Simulation summary

Si(100)-(2×1):Cl with one Cl per dimer Si atom, recoil ejection of Cl from the surface, kick 50° from the outward normal at a random open azimuth to the Cl atom, which has 1 Cl-Si bond to the surface and is outermost, 1.18 nm² cell at 0 K | r²SCAN (remark: Bader's method divides the host's own bonds unreliably) | mean Bader charge of the Si bonded to it (before the kick): 0.67 e
Si0.5Ge0.5(100)-(2×1), with one H on each dimer atom, then modified (added HCl: 4.9 per nm²), recoil ejection of Cl from the surface, kick along the outward normal to the Cl atom, which has 1 Cl-Si bond to the surface and is outermost, 1.22 nm² cell at 0 K | r²SCAN (remark: Bader's method divides the host's own bonds unreliably) | mean Bader charge of the Si bonded to it (before the kick): 2.17 e